DFT results

Q: What does MS-B86bl give for hexagonal tantalum tungsten germanide TaWGe in P-62m, hexagonal (remark: doubtful: it includes the strain energy of another functional's geometry)?
A: The E_f is -0.18 eV/atom.

Q: What does DFT-LDA give for tetragonal intermetallic Re4Fe2PtNi3 in P4mm, tetragonal?
A: The net magnetization is 0.40 μB per atom.

Task: estimate the DFT-LDA result for C2H6Cu in P21/c.
Answer: calculated VBM–CBM gap 0.00 eV

Task: estimate the r2SCAN meta-GGA result for hexagonal intermetallic Fe3Ir in P6_3/mmc, hexagonal ((0001) in-plane biaxial strain of +1.5%).
Answer: lattice parameter a 5.141 Å, c-axis lattice parameter 3.942 Å, crystal density 13.24 g cm⁻³, avg. NN distance rNN 2.445 Å, distance from iridium to the closest atom in its first coordination shell 2.513 Å and longest Ir bond length in the first coordination shell 2.572 Å